First-principles data

We ran r²SCAN on a La substitutional (LaTi) in Ti [P6$_{3}$/mmc] and found that its magnetic moment of La is 0 μB, its relaxation volume is 13.1 Å³ and its shortest La-Ti distance is 3.01 Å.